At the PBEsol level, hexagonal Ti2SiGe (space group P-6m2) (biaxially strained by -1.6% in the (0001) plane) shows a mean carrier speed at the Fermi energy of 2.852 10⁵ m/s, a strain energy of 2.866 meV atom⁻¹ and an avg. in-plane stress (+ = tension) of -1.304 GPa.

At the PBEsol level, orthorhombic BaSi (space group Cmcm) (remark: doubtful) shows a mean carrier speed at the Fermi energy of 3.067 10⁵ m/s.

At the PBEsol level, Cu3Au-type Ni3Mn (remark: doubtful) shows a mean carrier speed at the Fermi energy of 2.223 10⁵ m/s.

At the optB86b-vdW level, tetragonal InGaSeTe (space group P4mm) shows a mean carrier speed at the Fermi energy of 7.970 10⁵ m/s.